First-principles data

AM05 gives Ga5Al3PSb7 (Pmm2) a calculated E_g^dir of 0.333 eV. r2SCAN+D3(BJ) gives In2TeSe (P63mc) a harmonic mean of the directional hole effective masses of 0.184 m₀. r2SCAN+rVV10 gives C6H4BCl3N2Se (C2/m) (under 3 GPa) a calculated electronic band gap of 1.41 eV. HSE06+D3 predicts that C2H4P4 (Cc) (at 1.5 GPa) has a lowest Γ-point phonon frequency excluding acoustic modes (imaginary reported as negative) of 11.95 1/cm. DFT-LDA predicts that Ti2P2O9 (P21/c) (uniaxially strained by -0.8% along [010]) (remark: doubtful) has a CBM effective mass of 4.46 m₀. MACE-MPA-0 (machine-learned potential) gives YSn3 (I4/mmm) a shear modulus (VRH average) of 20.20 GPa, a Young's modulus (Voigt–Reuss–Hill average) of 53.74 GPa, a single-crystal elastic constant C11 of 81.48 GPa, a single-crystal elastic constant C12 of 36.39 GPa, a single-crystal elastic constant C13 of 41.03 GPa and a single-crystal elastic constant C33 of 74.18 GPa. r2SCAN meta-GGA predicts that CoNiSi (Pnma) (under 15 GPa) has an electronic DOS in a window of about ±0.4 eV centered on the Fermi energy of 0.716 states/eV per atom. GGA-PBEsol gives YGe (P63/mmc) (initial structure: wurtzite) an average volume per atom of 30.6 Å³ per atom. r2SCAN meta-GGA predicts that FeTi2Si2 (P4/mbm) has a net magnetization of 0.38 μB per atom. GLLB-SC gives C3H12InN (R3m) a calculated electronic band gap of 8.23 eV. MACE-MPA-0 (machine-learned potential) gives CaScAu2Ge2 (P-3m1) a bulk modulus K of 71 GPa. HSEsol predicts that Ti5Co2 (C2/c) (under 15 GPa) has an average volume per atom of 13.5 Å³ per atom. rVV10 gives C6H18F2N2Pd (C2/m) an average volume per atom of 7.7 Å³ per atom. r2SCAN meta-GGA predicts that L12 NbRu3 has a length of lattice vector a of 3.875 Å, a calculated density of 11.30 g cm⁻³, an average nearest-neighbor distance of 2.740 Å, a shortest Nb nearest-neighbour distance of 2.740 Å and a largest Nb–ligand distance in the first coordination shell of 2.740 Å. r2SCAN+SOC predicts that Hf6P2As (P-62m) has an average volume per atom of 18.2 Å³ per atom. N12-SX predicts that PbZnS2 (P4/mmm) (on the lattice of PbZnSe2) has a calculated electronic band gap of 0.00 eV.